Computed values

## Cr2FeCoO6 [R3]
r2SCAN results
remark: doubtful: it includes the strain energy of another functional's geometry
heat of formation: -1.88 eV atom⁻¹